DFT results

With DFT (r2SCAN), we obtain for Cu diffusion along the coincidence interface of Ru(0001) with N-terminated wurtzite AlN(000-1) (matched at 4:3 surface cells, rotated by 30°, AlN strained by 0.5% and 0.5%) (remark: this method missed its lab check; an idealized interface) an energy difference between substitutional Cu and the most stable state of Cu there of 0.00 eV and a relative energy of the substitutional Cu–vacancy pair on Ru sites, referenced to the most stable Cu state there of 0.74 eV.